{"formula": "Ba2MgMnO6", "sg": "Fm-3m", "xc": "r²SCAN", "formation energy [eV/atom]": -2.44}
{"formula": "Ag2ScAlSTe3", "sg": "No. 1", "xc": "r²SCAN", "computed band gap [eV]": 1.52}